* Mo2GeSi3 (P4mm): rev-vdW-DF2 calculated electronic band gap 0.00 eV
* Nb2WMo8 (#12): HSE06 hybrid DFT calculated electronic band gap 0.00 eV
* titanite-type CaGe2O5 (#15), point defect Cu_Ca, on 1 of 4 sublattice sites: DFT (PBEsol) total spin magnetic moment of the cell 1 μB, max. atomic spin moment ms 0.617 μB
* Ba6Ga2O (#14): HSE06 hybrid DFT DOS within ~0.4 eV of EF 0.768 states/eV per atom
* InGa5Se2S4 (Cm), Br substituting for Se (site 2 of 2), 1 in 6: HSE06+D3(BJ) substitution energy 1.58 eV
* Zr2NiCu3Si4 (#115), point defect Pd_Cu (site 1 of 3), on 1 of 12 sublattice sites: MACE-MPA-0 (machine-learned potential) substitution energy -0.67 eV
* SnSSe (#12), two-dimensional structure, 2-layer: rVV10 calculated minimum direct energy gap 0.734 eV
* LaCu2Sb2 (#67), point defect Cd_Sb (4-fold site), on 1 of 12 sublattice sites: DFT (PBEsol) substitution energy 0.01 eV